DFT results

| Compound | Symmetry | Functional | Volume [Å^3/atom] |
|---|---|---|---|
| Pt2GaSi | P21/m, no. 11 | r2SCAN | 15 |
| K2BrCl8 | P-1, no. 2 | r²SCAN+rVV10 | 29 |
| LuGaF6 | Fm-3m, no. 225 | r2SCAN | 16 |
| Sc4Nb2In3N3 | C2/c, no. 15 | r2SCAN | 16 |
| Sc4MgZn | P4/mmm | r2SCAN | 22 |
| Y2PdSn2 | C2/m, no. 12 | r2SCAN | 24 |
| V2Pd8Ga | C2/m | r2SCAN | 15 |
| Ca2RhCu3Ga4 | P-4m2, no. 115 | r2SCAN | 17 |